{"compound": "InAg2", "system": "film, in (101) orientation,, ~8 Å thick ({610} of the parent cubic lattice), outermost In replaced by Au", "method": "PBEsol", "mean nearest-neighbour distance [Å]": 2.791, "thickness between the outermost atoms [Å]": 6.962, "substituent–host NN distance in the slab [Å]": 2.712}
{"compound": "Ir3Mo", "space_group": "P6_3/mmc, hexagonal", "system": "(10-10) surface, 4.7 Å thick layer", "method": "r²SCAN", "density of states N(E) averaged over approximately EF ± 0.2 eV [states/eV per atom]": 1.096}
{"compound": "Nb2MoSe6", "space_group": "P-1", "system": "neutral Nb interstitial, 36-atom cell", "method": "SCAN+rVV10", "density of states N(E) averaged over approximately EF ± 0.4 eV [states/eV per atom]": 0.329}
{"compound": "GaYN2", "space_group": "P3_121, trigonal", "method": "RS-DDH", "calculated band gap [eV]": 4.04}
{"compound": "K4Cu2AsSb", "space_group": "Amm2", "system": "neutral K vacancy (site 2 of 2), 32-atom cell, from the pure elements", "method": "PBEsol", "formation energy E_f [eV]": 1.41}
{"compound": "L12 Pt3Sn", "space_group": "Pm-3m", "system": "Ge substituting for Sn, 1 in 8", "method": "HSE06", "remark": "doubtful: it includes the strain energy of another functional's geometry", "substitutional energy [eV]": 0.82}
{"compound": "VNbSb4", "space_group": "Cm, monoclinic", "method": "MACE-MPA-0 (machine-learned potential)", "bulk modulus K [GPa]": 92}
{"compound": "chalcopyrite InAgSe2", "system": "In-site Co, 1 in every 8 substituted", "method": "HSE06", "calculated maximum bandgap in the neighbourhood of the Fermi energy [eV]": 0.964, "calculated occupied-unoccupied gap [eV]": 0.000, "total spin magnetic moment of the cell [μB]": 2.001, "largest on-site spin moment [μB]": 2.440, "measured": "undoped InAgSe2 (I-42d): band gap = 1.18 eV"}
{"compound": "Si3C", "space_group": "Cmcm", "method": "PBEsol", "density of states N(E) averaged over approximately EF ± 0.4 eV [states/eV per atom]": 0.194}
{"compound": "Bi2MnS4", "space_group": "I4_1/amd, tetragonal", "system": "Mn-site Ag, 1 in every 4 substituted", "method": "PBEsol", "total spin magnetic moment of the cell [μB]": 4, "largest on-site spin moment [μB]": 3.984}
{"compound": "Sr2P", "space_group": "Fd-3m, cubic", "system": "(001) surface, 12.5 Å thick layer", "method": "optB88-vdW", "remark": "doubtful: it includes the strain energy of another functional's geometry", "γ_surf [J/m^2]": 0.51}
{"compound": "Pt12NbTa3", "space_group": "Fmm2, orthorhombic", "method": "r²SCAN", "average volume per atom [Å3/atom]": 15.6}
{"compound": "LiLa2FeO6", "space_group": "R-3", "system": "Br substituting for Fe, 1 in 4", "method": "r²SCAN", "remark": "not the ground state", "total spin magnetic moment of the cell [μB]": 9, "largest on-site spin moment [μB]": 2.460}
{"compound": "Zn3Mg2Se4Te", "space_group": "R3m, rhombohedral", "system": "neutral Te-on-Se antisite (site 4 of 4), supercell size: 40 atoms", "method": "r²SCAN", "mean outward NN displacement Δr around the defect [Å]": 0.141, "largest host-atom relaxation distance [Å]": 0.150}
{"compound": "Cu3Pd5", "space_group": "Cmmm, orthorhombic", "system": "Cu-site Au (next to 2 Cu and 10 Pd), 1 in every 12 substituted", "method": "r²SCAN", "lattice constant a [Å]": 7.496, "cell length b [Å]": 7.740, "unit cell dimension c [Å]": 3.839, "average distance from the dopant site to its 12 nearest neighbors [Å]": 2.749, "relative change in volume per atom [%]": 1.401}
{"compound": "PdNb6Ta5", "space_group": "Immm, orthorhombic", "system": "neutral Ta vacancy (site 2 of 3), supercell size: 24 atoms", "method": "vdW-DF-cx", "density of states N(E) averaged over approximately EF ± 0.4 eV [states/eV per atom]": 1.071}
{"compound": "Ti5Se4", "space_group": "I4/m", "system": "Sr substituting for Ti (12-fold site), 1 in 15", "method": "HSE06", "substitutional energy [eV]": 4.16}
{"compound": "Y6CoBi2", "space_group": "P-62m", "method": "PBEsol+DMFT", "max. long-lived d moment (PM state) [μB]": 0.232, "max. d-shell μ_inst [μB]": 1.494, "m*/m_band": 1.070}
{"compound": "BiCs2F6", "space_group": "Fm-3m, cubic", "method": "SevenNet-0 (machine-learned potential)", "bulk modulus K [GPa]": 9}
{"compound": "Sr2Ba2P2O", "space_group": "I4/mmm, tetragonal", "method": "LDA", "harmonic mean of the directional hole effective masses [mₑ]": 0.224, "Hill shear modulus [GPa]": 31.76, "aggregate Young's modulus Y (VRH) [GPa]": 80.01, "single-crystal elastic constant C11 [GPa]": 119.1, "single-crystal elastic constant C12 [GPa]": 26.28}
{"compound": "BGO (Bi4Ge3O12)", "system": "Ge-site Mg, 1 in every 6 substituted", "method": "r2SCAN+D3(BJ)-ATM", "substitutional energy [eV]": 2.36}
{"compound": "CuK2O2", "system": "film, in (110) orientation,, ≈11-Å-thick layer with the outermost Cu substituted by Hg, indices in the ordered crystal's lattice basis", "method": "r²SCAN", "largest on-site spin moment [μB]": 0.422}
{"compound": "RuCrTa2", "space_group": "Fm-3m, cubic", "system": "neutral Cr vacancy, supercell size: 32 atoms", "method": "HSE06", "density of states N(E) averaged over approximately EF ± 0.4 eV [states/eV per atom]": 0.225}
{"compound": "MnNaO4", "space_group": "P2_1/c, monoclinic", "method": "DD-RSH-CAM", "calculated maximum bandgap in the neighbourhood of the Fermi energy [eV]": 5.937, "calculated occupied-unoccupied gap [eV]": 5.937}